Calculated properties

| crystal | symmetry | case | method | remark | result |
|---|---|---|---|---|---|
| AuPd₂SnBi | P3m1 | - | r2SCAN+rVV10 | - | cell volume per atom 23 Å³/atom |
| C₁₂H₁₄Cl₂N₂O₈ | P1̄ | at 4.5 gigapascals | HSE06+D3 | - | theoretical bandgap energy 4.7 eV |
| NaAgCo2O3 | C2/c | - | PBE+U | - | ΔH_f -1.1 eV/atom |
| Cl | Cmce | uniaxial strain ∥ [100]: +2.25%, transverse dimensions constant | MGGAC | - | theoretical E_g (direct) 3.654 eV |
| tetragonal CsAuBr₃ perovskite | I4/mmm | ε_biax = -2.4% in the (001) plane, all other strains zero | revTPSS | - | m_e* 0.11 mₑ |
| Mn₂CoInN | P4/mmm | (001)-plane biaxial strain: +2% | DFT-LDA | - | density of states N(E) averaged over approximately E_F ± 0.2 eV 1.016 states/eV per atom; near-E_F spin polarization -2.52 %; largest on-site spin moment 1.302 Bohr magnetons |
| Nb₃Ru₃Ga₂ | R3m | in the unit cell of V₃Ru₃Ga₂ | HSE06 hybrid DFT | - | density of states N(E) averaged over approximately E_F ± 0.2 eV 0.468 states/eV per atom |
| BaCaNH | P6₃mc | +1.2% uniaxial strain parallel to [0001] | HSE06 hybrid DFT | - | theoretical bandgap energy 2.7 eV |
| La₂YBiTe₂ | Imm2 | - | PET-OMat-S (machine-learned potential) | - | ΔH_f -1.3 eV/atom |
| PbGeSi₃ | Imm2 | - | r2SCAN meta-GGA | - | theoretical density 5.049 g/cc; average nearest-neighbor distance 2.437 Å; a-axis length 4.062 Å; length of lattice vector b 20.32 Å; c 5.803 Å; ⟨d⟩ from the Pb site to its 4 NNs 2.634 Å |
| ordered Sc₀.₂₅In₀.₂₅Al₀.₅N | C2/m | - | GGA-PBEsol | - | shear modulus (VRH average) 145.1 GPa; Hill Young's modulus E_H 357.7 GPa; ν_H 0.233; polycrystalline longitudinal elastic wave velocity v_l 8.661 km/s; v_t (polycrystal) 5.111 km/s |
| ZrAu₄ | I4/m | - | GGA-PBEsol | - | min. optical phonon freq. at Γ (imag. as negative) 80.01 cm-1 |
| La₄Cu₄O₄SSe₃ | P4mm | +1.6% uniaxial strain parallel to [110] | PET-MAD-S 1.6 (machine-learned potential) | - | energy relative to the unstrained structure 1.692 meV per atom; uniaxial stress (+ tensile, − compressive) 1.872 GPa |
| HgGe3C2 | P3m1 | on the lattice of PbGe3C2 | HSE06 hybrid DFT | doubtful | density of states N(E) averaged over approximately E_F ± 0.2 eV 0.296 states/eV per atom |
| ordered Cd₀.₄Zn₀.₆Se | I4̄m2 | (001)-plane biaxial strain: +2.4% | HSE06 hybrid DFT | - | m_e* 0.12 mₑ |
| Ni₃InSnS₂ | R3̄m | (0001)-plane biaxial strain: +1.5% | vdW-DF3-opt2 | - | theoretical bandgap energy 0.0 eV |